Computed values

W at the Σ5 (310)[001] symmetric tilt grain boundary in fcc Cu, substituting for Cu 2.7 Å from the boundary plane, one solute atom per 0.81 nm² | r²SCAN (remark: this method missed its lab check) | segregation energy from a substitutional site in bulk Cu (negative if bound): -0.24 eV
reaction HCl* + O* → OH* + Cl* on Si-terminated C54-TiSi2(111) | rev-vdW-DF2 (remark: this method missed its lab check; a lower minimum lies just before the saddle; the top lies below the separated reactants or products) | activation barrier from the separately adsorbed reactants: -0.05 eV
α-quartz SiO₂ [No. 154], pair made of a substitutional Ge impurity at the Si site and a substitutional Al impurity at the Si site, charge -1 | r²SCAN (remark: such values missed their lab check) | initial-state O 1s binding-energy shift from the perfect crystal (one atom 3.0 Å from the defect's centre): -0.74 eV | initial-state O 1s binding-energy shift from the perfect crystal (one atom 3.2 Å from the defect's centre): -0.69 eV | initial-state Si 2p binding-energy shift from the perfect crystal (one atom 3.5 Å from the defect's centre, the lower in value of 2 sorts there): -1.28 eV | initial-state Si 2p binding-energy shift from the perfect crystal (one atom 3.5 Å from the defect's centre, the higher in value of 2 sorts there): -0.74 eV | initial-state O 1s binding-energy shift from the perfect crystal (one atom 3.7 Å from the defect's centre): -0.91 eV | initial-state Si 2p binding-energy shift from the perfect crystal (one atom 3.8 Å from the defect's centre): -1.29 eV
gas-phase reaction GeMe3(iPr) → GeMe3 + iPr | a collision-limit estimate on ωB97M(2)//PBE0-D3(BJ) (remark: not checked against measurements) | log10 of an upper bound on the high-pressure rate constant in s⁻¹ (200 °C): -15.1 | log10 of an upper bound on the high-pressure rate constant in s⁻¹ (300 °C): -9.0 | log10 of an upper bound on the high-pressure rate constant in s⁻¹ (400 °C): -4.7